Q: What does r2SCAN give for an In atom (bonded to 5 O; to 6 O without the defect; 2.33 Å from the defect) at an O vacancy holding two H (charge +2; as one H on metal and a hydroxyl; the missing O was bonded to 2 In and 2 Ga; nearest metals Ga at 1.7 Å, In at 2.3 Å, In at 2.4 Å, Ga at 2.6 Å and In at 3.5 Å) in amorphous In-Ga-Zn-O (In:Ga:Zn = 3:2:1) (remark: not checked against measurements; a learned potential made the glass; without the cell's charged background, about 0.2 eV higher per unit of positive charge; with the core hole its sign may differ)?
A: The initial-state indium 1s core-electron binding energy minus its mean value in the film without defects is 0.41 eV and the defect-induced initial-state shift in the In 1s binding energy of the same atom is 0.35 eV.

Task: estimate the r2SCAN+rVV10 result for nonpolar layered hexagonal Zn0.67Mg0.33O in which the layers are held flat, sodium substitutes for 8.33% of the cations and 4.17% of the oxygen sites are left empty to compensate (stress-free, one quasi-random Zn28Mg16Na4O46 cell) (remark: not checked against measurements).
Answer: a 3.476 Å and lattice constant c 4.337 Å

Q: What does RPBE give for PtAl2 (No. 225) (fluorite-type structure, under a constant hydrostatic tension of 2 GPa, in tension along [100], other stresses relaxed, stress and strain counted from the hydrostatic state) (remark: past the first instability in r2SCAN)?
A: The tensile Cauchy stress σ at a strain of 40% is 27.7 GPa, the tensile Cauchy stress σ at a strain of 42.5% is 28.7 GPa, the tensile Cauchy stress σ at a strain of 45% is 29.4 GPa, the tensile Cauchy stress σ at a strain of 47.5% is 29.9 GPa, the tensile Cauchy stress σ at a strain of 50% is 30.2 GPa and the tensile Cauchy stress σ at a strain of 52.5% is 30.2 GPa.

Q: What does DD-r2SCAN give for a nickel-for-zirconium substitution (Ni(Zr)) in monoclinic ZrO2 (No. 14) (net spin 2 μB at charge +2 and 1 μB at charge +1, in a metastable form at charge +1) (remark: the same atoms are lower as another defect; from an extrapolated curve; such values missed their lab check)?
A: The ΔE_rel at q = +2, initial geometry q = +1 is 1.13 eV and the SHR in charge state +2, from the geometry of charge state +1 is 28.

Q: What does r2SCAN with half a core hole give for an O atom (of a hydroxyl; neighbours In at 2.19 Å (which has 5 O), In at 2.21 Å (6 O); H at 0.972 Å; 0.97 Å from the defect) at interstitial H (charge +1; as a hydroxyl; nearest metals In at 2.4 Å, In at 2.6 Å, Ga at 2.8 Å, In at 2.8 Å and In at 3.0 Å) in non-crystalline In-Ga oxide of metal composition In:Ga = 3:1 (remark: such values missed their lab check; a learned potential made the glass; includes a lasting rearrangement of the glass)?
A: The shift in the O K-edge absorption threshold with respect to the same atom without the defect is 2.31 eV and the O K-edge absorption centroid shift relative to the same atom without the defect is 1.22 eV.

Q: What does r2SCAN+rVV10 give for a single Ta adatom on the Au(111) surface (remark: this method missed its lab check on metal adatoms; one such structure, met by chance)?
A: The atomic adsorption energy with respect to the isolated atom, once incorporated into or reconstructing the surface is -6.595 eV.

Q: What does harmonic transition-state theory on rev-vdW-DF2 give for the reaction Ir(EtCp)(chd)* → Ir(cyclo[CH2CHCHCHCHCH])(EtCp)* + H* on Ir(211) precovered with 1.6 (EtCp) per nm² (1.82 nm² cell, chd: 1,3-cyclohexadiene) (remark: this method missed its lab check on clean surfaces' barriers; an adsorbate's ring lies on the surface, and has nearly left its metal; may be too fast, as any rise to the separated fragments isn't counted)?
A: The log10(k1/s⁻¹), forward step, T = 200 °C is 10.0, the log10(k1/s⁻¹), forward step, T = 300 °C is 10.6 and the log10(k1/s⁻¹), forward step, T = 400 °C is 10.9.

Task: estimate the optB86b-vdW result for a bilayer of α-In2Se3-type Ga2Te3 (fourfold side down) in AbBcA BcCaB stacking (sites lettered from the bottom, anions in capitals) (remark: not checked against measurements; rough, as the gap is nearly or fully closed; a layer's own planes slip at some shifts, so it may keep its form only by symmetry).
Answer: Δφ (electrostatic potential in vacuum, above minus below) -882.7 mV, interlayer shear frequency ωS in the rigid-layer model 13.8 cm⁻¹ and ω_LBM (rigid layers) 19.6 cm⁻¹

Task: estimate the optB88-vdW//rev-vdW-DF2 result for the reaction TiCp2* + H* → Ti(Cp)* + CpH* on Si/Ti-terminated Ti5Si3(0001) (remark: the same calculation in rev-vdW-DF2 missed its lab check; the program warned about an electronic state; the saddle is only one stage's, and another may be higher; a much lower path may exist; DFT didn't follow the whole path).
Answer: ΔE‡ from the separately adsorbed reactants 2.20 eV

Q: What does r2SCAN on HSE06 geometries give for the complex formed by a carbon-for-nitrogen substitution and a hafnium-for-aluminum substitution (C(N)–Hf(Al)) in 2H-AlN (charge -1, spin 1/2, about Cs symmetry, nucleus: Al with 4 N at 1.90 to 1.94 Å, 2.95 Å from the atom with the most spin, mean of 2 alike) (remark: the isotropic part lacks core polarization)?
A: The ²⁷Al isotropic hyperfine coupling constant is 22.3 MHz and the axial part b of the aluminum-27 hyperfine interaction (A∥ = A_iso + 2b) is 10.1 MHz.

Task: estimate the ωB97M-V/SMD//B3LYP-D4 result for the aqueous cleavage of the Si-N bond of Si(NH2)3-NH2 (a cluster model of silicon nitride) by water (helped by H3PO4) (3 further explicit waters, etchant at 1 mol/L, associative path) (remark: this method missed its lab check).
Answer: electronic energy of the first transition state (Si-O bond formation) relative to the separated reactants -69.4 kJ mol⁻¹, electronic energy of the first intermediate (adduct) relative to the separated reactants -86.2 kJ mol⁻¹, ΔE_elec of transition state TS2 (2-fold H transfer) vs. separated reactants -84.0 kJ mol⁻¹ and ΔE_elec of INT2 (adduct) vs. separated reactants -161.9 kJ mol⁻¹

Task: estimate the r2SCAN + transition-state theory result for H_i in a-InGaSnZnO (In:Ga:Sn:Zn = 2:1:1:2) (remark: a learned potential made the glass; the activation energy is too high, to judge by measurements on In-Ga-Zn oxides).
Answer: std. dev. over samples of the defect's diffusion activation energy, q = +1, 100–400 °C 0.19 eV

Q: What does r2SCAN+rVV10 give for the reaction O-H* + O-GaEt2* → (O)2GaEt* + C2H6 (later ligand exchange; following O-H* + GaEt3 → O-GaEt2* + C2H6; the grafted Ga is bonded to one O and one OH of the surface) on hydroxylated rutile SnO2(110), with 4.7 terminal OH and 4.7 bridging OH per nm² (1.29 nm² cell) (remark: this method missed its lab check on barriers; a lower path may exist; other bonds change too; sensitive to the slab's thickness)?
A: The reaction barrier is 1.23 eV and the reverse activation energy from the adsorbed products is 0.70 eV.

Q: What does LDA give for layered hexagonal (held flat) AlN with Sr on 8.33% of the cation sites and Zr on 8.33% of the cation sites (stress-free, one quasi-random Al40Sr4Zr4N48 cell) (remark: not checked against measurements)?
A: The a is 3.393 Å and the lattice constant c is 4.291 Å.

Q: What does r2SCAN with HSE06 band edges give for a chromium-for-zinc substitution (Cr(Zn)) in ordered Mg0.125Zn0.875Se (No. 216) (an ordered alloy, on the 4b site with 4 Se neighbours at a mean 2.47 Å) (remark: this method missed its lab check on levels)?
A: The ZPL (e⁻ capture at q = +1) is 1.65 eV, the E_rel (e⁻ capture at q = +1) is 0.26 eV, the average phonon energy ⟨ħω⟩ for electron trapping at a defect of charge +1 is 23 meV, the S (Huang–Rhys, lower bound) for e⁻ capture at q = +1 is 11.0, the classical barrier height Eb for radiationless electron capture at defect charge +1 is 1.88 eV and the emission bandwidth at 300 K for electron capture by a center of charge +1 is 0.28 eV.

Q: What does r2SCAN give for interstitial oxygen close to the interface of SiO2 with the (1-100) face of 4H-SiC (1.8 Å into the 4H-SiC from interface 2, bonded to 1 C + 1 Si at charge +2, bonded to 3 Si at charge -2) (remark: one site in one model; includes a wider rearrangement of the stack; the defect moves or rebonds away from this site; the same calculation in HSE06 missed its lab check)?
A: The Hubbard U of the defect level, U_eff, with q = 0 as the middle charge state is 5.28 eV and the Hubbard U of the defect level, U_eff, with q = -1 as the middle charge state is -2.64 eV.

Task: estimate the HSE06 result for Ca on Ga's site next to Mn on Ga's site in wurtzite GaN (P63mc) (charge -1, spin 2, about Cs symmetry, nucleus: Ga with 4 N at 1.94 to 1.95 Å, 3.14 Å from the atom with the most spin, mean of 2 alike) (remark: the isotropic part lacks core polarization).
Answer: principal value of A(⁶⁹Ga) closest to zero 12.2 MHz, intermediate-magnitude principal value of the ⁶⁹Ga hyperfine tensor 13.1 MHz and gallium-69 hyperfine parameter along the principal axis of strongest coupling 15.2 MHz

Task: estimate the HSE06 (relaxed in HSE06) + transition-state theory with r2SCAN prefactors result for H at an interstitial site in amorphous In-Si oxide (In:Si = 5:1 at. ratio) (155-atom sample no. 4) (remark: a learned potential made the glass; the activation energy is too high, to judge by measurements on In-Ga-Zn oxides).
Answer: lg(D / cm² s⁻¹) at 100 °C for q = +1 -19.5, lg(D / cm² s⁻¹) at 200 °C for q = +1 -15.6, lg(D / cm² s⁻¹) at 300 °C for q = +1 -13.1 and lg(D / cm² s⁻¹) at 400 °C for q = +1 -11.3

Task: estimate the DD-PBE0 on HSE06 geometries result for Os on Zn's site in wurtzite ZnO (P63mc) (charge +3, spin 1/2, about Cs symmetry, nucleus: Os with 5 O at 1.79 to 2.07 Å, part of the defect and with the most spin).
Answer: Voronoi atomic spin population ρ 0.694 electrons

Task: estimate the optB88-vdW//rev-vdW-DF2 result for CH2CCHCCH2 adsorbate on Al/Cu-terminated η2-CuAl(001) slab (axes b < c < a) (remark: the same calculation in rev-vdW-DF2 missed its lab check).
Answer: E_form using CH4 gas and H2 gas as references 5.27 eV

Q: What does r2SCAN+rVV10 give for one Kr atom in amorphous MgSiO3 (at one cell's bottleneck, in a ring of 2 Mg, 3 Si and 5 O atoms, centred 1.69 Å from the nearest atom of the undisturbed glass, closest contact Kr to O 2.57 Å) (remark: a learned potential made the glass; bonds of the glass change; counted from a lower form of the glass)?
A: The jump length across the barrier is 5.0 Å, the greatest start-to-end displacement of an atom of the glass matrix in the activated hop is 0.6 Å, the energy barrier for that single jump from its higher-energy side at coarser settings is 0.70 eV and the diffusion barrier of that individual hop from its more stable site, with coarser settings is 3.41 eV.

Q: What does r2SCAN give for an Ge atom dissolved interstitially in amorphous Zr2Al2O7 (mean over cells' lowest sites) (remark: not checked against measurements; a learned potential made the glass)?
A: The (2+/4+) CTL above the VBM is 2.04 eV and the (0/2+) CTL above the VBM is 3.10 eV.

Task: estimate the r2SCAN result for C on As's site next to Si on Ga's site in zinc-blende GaAs (F-43m) (charge 0, atom: Si with 1 C at 1.90 Å and 3 As at 2.45 Å, part of the defect).
Answer: ground-state partial charge on silicon from Bader analysis 1.57 e

Task: estimate the r2SCAN+rVV10 result for the reaction O(surface) + Cl2(g) → 2 Cl(surface) + 1/2 O2(g) on tetragonal SrTiO3(001) (TiO2 termination), clean at the outset, after O→Cl exchange of 5.0 O per nm² with 2 Cl per O removed (1.21 nm² cell) (remark: not checked against measurements; a rebuilt layer, which a real surface needn't reach).
Answer: mean energy of reaction for building up this coverage from zero -0.98 eV

Q: What does r2SCAN with a full core hole give for an O atom (neighbours In at 2.05 Å (which has 6 O), In at 2.14 Å (6 O), In at 2.24 Å (7 O), In at 2.57 Å (6 O)) in amorphous In2O3 (defect-free, quenched sample 6, 1 eV broadening, energy scale calibrated to ZnO's measured peak) (remark: such values missed their lab check; a learned potential made the glass)?
A: The leading-edge position of the O K-edge XAS at σ_abs = 0.25 Mb is 531.51 eV, the center of gravity of the O K-edge absorption from 528 to 548 eV is 538.12 eV, the O K-edge XAS peak position (1st of 2 peaks) is 533.3 eV and the absorption peak position E_peak at the O K edge (peak 2 of 2) is 537.8 eV.

Q: What does PBEsol give for Ni migration by the interstitial mechanism in theta-Al2O3 (C2/m) (path: the lowest for long-range travel along one line, charge +2) (remark: a rival form or path lies close; the supercell may bias an open shell's anisotropy; not checked against measurements)?
A: The lowest principal value of the migration dipole tensor, P_saddle − ⟨P_ground⟩ with the ground state averaged over its orientations (positive when it dilates the lattice) is -9.7 eV, the intermediate principal value of the saddle-point elastic dipole tensor relative to the orientation-averaged ground state (positive = expansive) is 4.0 eV and the largest eigenvalue of ΔPij = Pij(saddle) − ⟨Pij(ground state)⟩ averaged over orientations (positive for lattice expansion) is 8.4 eV.

Q: What does PBEsol on r2SCAN+rVV10 geometries give for a free-standing (001) film of 6 cation layers cut from monoclinic (P21/c) HfO2 (2×1 cell, bare, doped with 1 La for Hf and 1 F for O per 53 Å² cell, dopants in the outermost cation layer) (remark: the same calculation in r2SCAN+rVV10 missed its lab check)?
A: The segregation energy, E(La at site) − E(La at slab centre) is -2.904 eV per La.

Task: estimate the HSE06-D3(BJ) on r2SCAN+rVV10 geometries result for one fluorine atom on suspended defect-free monolayer 1H-MoS2 (remark: r2SCAN+rVV10 missed the one such barrier measured; bonds of the sheet break open; partly strain, at r2SCAN+rVV10's lattice constant).
Answer: ETS for permeation (relative to the free atom) 2.20 eV and energy at the penetration saddle point, ½ F2 reference 2.96 eV

Task: estimate the r2SCAN+rVV10 with HSE06 band edges + a hydrogenic model with r2SCAN's band mass result for lithium at an interstitial site (Li(i)) in BiSbTe3 (No. 10) (an ordered alloy) (remark: an unsure finite-size correction; a lower state may be missing; spin-orbit coupling matters here, and is left out; this method missed its lab check).
Answer: (0/+) CTL above the VBM 0.60 eV and (0/+) CTL below the CBM 0.00 eV

Q: What does HSE06-D3(BJ)//r2SCAN+rVV10 give for the reaction Ge2H6(g) → Ge2H5* + H* (dissociative adsorption) at the two atoms of the upper terrace's last dimer (bare Si and bare Si) on clean stepped Si(001)-2×1 with rebonded SB steps (4.73 nm² cell) (remark: r2SCAN+rVV10 missed its lab check on barriers; the steps were kept buckled, though a level form with spins is lower in some methods)?
A: The activation energy from the adsorbed state is 0.50 eV, the transition-state energy relative to the separated reactants is -0.46 eV, the reverse barrier is 2.17 eV and the ΔE‡_overall, largest rise from any state to a subsequent one is 0.50 eV.

Task: estimate the r2SCAN+rVV10 result for the reaction Pb(OCH3)* + F* + CH3OH(g) → Pb(OCH3)2* + HF(g) at a top Pb atom (originally bonded to 7 F) on β-PbF2 (111) surface (1.35 nm² cell) (remark: not checked against measurements; may include a rearrangement of the surface).
Answer: reaction energy of ligand uptake 0.66 eV

Q: What does HSE06 ΔSCF on r2SCAN+rVV10 geometries give for an N atom (in Cl3H5HfN3Ti; bonded to 2 H and Hf; donating an H bond to N) of the adsorbed product of the step Hf-N-H* + TiCl4 → Hf-N-TiCl3* + HCl (earlier: HfCl4 binds at N-H and loses Cl as HCl, then NH3 replaces the grafted group's Cl with NH2, releasing HCl (three times)) on β-Si3N4(0001) termination carrying 6.0 NH2 + 6.0 NH per nm² (coverage 0.67 per nm²) (remark: its lab check passed, but had no case like this; the product may have lower forms)?
A: The BE(N 1s) relative to E_vac of the surface prior to adsorption (single-line experimental calibration) is 401.03 eV and the N 1s core-level shift with respect to the substrate line is 0.59 eV.